Relaxed structures from a DFT study of these cases:
- HfCl4 adsorbed on a full inhibitor layer of aniline (bound by aniline → C6H6N* + ½ H2; 2.4 per nm²) on bare Ta(110)
- the reaction HfCl4 → HfCl3* + Cl* at a full inhibitor layer of aniline (bound by aniline → C6H6N* + ½ H2; 2.4 per nm²) on bare Ta(110)
- the reaction [C6H5N]H* + HfCl4 → [C6H5N]HfCl3* + HCl at a full inhibitor layer of aniline (bound by aniline → C6H6N* + ½ H2; 2.4 per nm²) on bare Ta(110)
- HfCl4 adsorbed on a full inhibitor layer of aniline (bound by aniline → C6H6N* + ½ H2; 2.4 per nm²), less one molecule per cell, on bare Ta(110)
- the reaction HfCl4 → HfCl3* + Cl* at a full inhibitor layer of aniline (bound by aniline → C6H6N* + ½ H2; 2.4 per nm²), less one molecule per cell, on bare Ta(110)

They can include metastable forms and reference structures, such as a clean host or a free molecule. Learned potentials proposed many of the starting structures, and made any amorphous part.

A slab (C12H12N2Ta64), relaxed in r2SCAN+rVV10 with the first 32 atoms held:
90
Lattice="11.4097 0 0 -3.8032 10.7572 0 0 0 25" pbc="T T F"
Ta 0.951 1.345 6
Ta 3.803 1.345 6
Ta 6.656 1.345 6
Ta 9.508 1.345 6
Ta 0 4.034 6
Ta 2.852 4.034 6
Ta 5.705 4.034 6
Ta 8.557 4.034 6
Ta -0.951 6.723 6
Ta 1.902 6.723 6
Ta 4.754 6.723 6
Ta 7.606 6.723 6
Ta -1.902 9.412 6
Ta 0.951 9.412 6
Ta 3.803 9.412 6
Ta 6.656 9.412 6
Ta 0 0 8.329
Ta 2.852 0 8.329
Ta 5.705 0 8.329
Ta 8.557 0 8.329
Ta -0.951 2.689 8.329
Ta 1.902 2.689 8.329
Ta 4.754 2.689 8.329
Ta 7.606 2.689 8.329
Ta -1.902 5.379 8.329
Ta 0.951 5.379 8.329
Ta 3.803 5.379 8.329
Ta 6.656 5.379 8.329
Ta -2.852 8.068 8.329
Ta 0 8.068 8.329
Ta 2.852 8.068 8.329
Ta 5.705 8.068 8.329
Ta 0.981 1.391 10.593
Ta 9.499 1.366 10.647
Ta 2.866 4.008 10.626
Ta 5.707 4.01 10.636
Ta -0.014 4.058 10.625
Ta 8.554 4.058 10.636
Ta 1.872 6.677 10.595
Ta 4.764 6.702 10.646
Ta 3.811 9.443 10.648
Ta 6.649 9.382 10.647
Ta 3.81 1.312 10.66
Ta 6.636 1.329 10.67
Ta 7.625 6.739 10.67
Ta -0.957 6.756 10.659
Ta -1.891 9.436 10.68
Ta 0.941 9.39 10.68
Ta 11.319 0.134 12.774
Ta 2.943 7.935 12.776
Ta 4.754 2.608 12.866
Ta 1.945 2.705 12.923
Ta 7.58 2.739 12.861
Ta 10.397 2.815 12.909
Ta 3.864 5.253 12.908
Ta 6.683 5.327 12.861
Ta 0.906 5.36 12.922
Ta -1.9 5.462 12.864
Ta 8.527 0.065 13.01
Ta 5.735 8.005 13.008
Ta -2.809 8.198 13.042
Ta 1.859 10.629 13.043
Ta 2.798 0.005 13.18
Ta 0.056 8.063 13.179
C -0.031 1.32 14.693
C 2.892 6.75 14.693
N 7.134 8.306 14.674
N 3.325 10.521 14.675
C 10.675 0.02 14.842
C 1.461 1.322 14.808
C 1.4 6.747 14.802
C 3.593 8.051 14.841
C 2.709 9.24 14.787
C 7.752 9.586 14.786
H -0.56 2.183 15.143
H 3.42 5.887 15.143
H 1.871 2.291 15.168
H 0.99 5.774 15.158
C 1.311 9.173 15.23
C -2.258 9.649 15.228
C 2.17 0.173 15.347
C 0.687 7.891 15.345
H 4.503 8.109 15.441
H 5.961 10.721 15.44
H 6.965 0.38 15.466
H 7.298 7.691 15.465
H -1.86 8.823 15.807
H 0.911 9.999 15.81
H 2.985 0.325 16.044
H -0.129 7.735 16.04

A slab (C12Cl4H12HfN2Ta64), relaxed in r2SCAN+rVV10 with the first 32 atoms held:
95
Lattice="11.4097 0 0 -3.8032 10.7572 0 0 0 25" pbc="T T F"
Ta 0.951 1.345 6
Ta 3.803 1.345 6
Ta 6.656 1.345 6
Ta 9.508 1.345 6
Ta 0 4.034 6
Ta 2.852 4.034 6
Ta 5.705 4.034 6
Ta 8.557 4.034 6
Ta -0.951 6.723 6
Ta 1.902 6.723 6
Ta 4.754 6.723 6
Ta 7.606 6.723 6
Ta -1.902 9.412 6
Ta 0.951 9.412 6
Ta 3.803 9.412 6
Ta 6.656 9.412 6
Ta 0 0 8.329
Ta 2.852 0 8.329
Ta 5.705 0 8.329
Ta 8.557 0 8.329
Ta -0.951 2.689 8.329
Ta 1.902 2.689 8.329
Ta 4.754 2.689 8.329
Ta 7.606 2.689 8.329
Ta -1.902 5.379 8.329
Ta 0.951 5.379 8.329
Ta 3.803 5.379 8.329
Ta 6.656 5.379 8.329
Ta -2.852 8.068 8.329
Ta 0 8.068 8.329
Ta 2.852 8.068 8.329
Ta 5.705 8.068 8.329
Ta 0.991 1.408 10.589
Ta 2.87 4.01 10.618
Ta 5.708 3.988 10.565
Ta -0.009 4.069 10.615
Ta 8.572 4.055 10.62
Ta 1.85 6.672 10.565
Ta 4.752 6.697 10.612
Ta 7.65 6.761 10.624
Ta 3.807 9.436 10.647
Ta 3.82 1.303 10.7
Ta 6.652 1.323 10.705
Ta 9.505 1.357 10.665
Ta -0.967 6.76 10.699
Ta -1.896 9.431 10.721
Ta 0.936 9.392 10.687
Ta 6.632 9.37 10.656
Ta 11.355 0.109 12.746
Ta 6.651 5.284 12.715
Ta 2.891 7.9 12.724
Ta 1.934 2.707 12.922
Ta 4.831 2.733 12.914
Ta -0.937 2.835 12.881
Ta 3.831 5.254 12.893
Ta 0.93 5.381 12.933
Ta 7.711 2.719 12.98
Ta 5.686 7.97 13.032
Ta 4.745 10.696 13.021
Ta 9.438 5.431 13.061
Ta -2.865 8.206 13.069
Ta 1.889 10.561 13.087
Ta 2.825 0.022 13.244
Ta 0.025 8.062 13.206
C 0.011 1.387 14.618
C 2.689 6.576 14.614
N 7.02 8.364 14.67
N 3.399 10.319 14.689
C 10.629 0.1 14.764
C 3.504 7.84 14.773
C 2.693 9.087 14.779
C 7.671 9.623 14.751
C 1.497 1.325 14.872
Cl 4.727 1.397 14.925
C 1.217 6.629 14.898
H -0.503 2.238 15.107
H 3.223 5.72 15.075
H 1.918 2.256 15.297
Hf 7.151 4.778 15.346
H 0.775 5.702 15.302
C 1.335 9.055 15.321
C -2.387 9.641 15.286
C 2.085 0.121 15.433
C 0.637 7.833 15.432
H 9.79 0.103 15.46
H 7.072 0.167 15.498
H 4.344 7.793 15.468
H 7.093 7.809 15.52
Cl 7.843 2.47 15.658
Cl 9.324 5.792 15.699
H -2.035 8.788 15.857
H 0.975 9.894 15.901
H -0.225 7.767 16.083
H 2.875 0.196 16.165
Cl 5.76 5.899 16.922
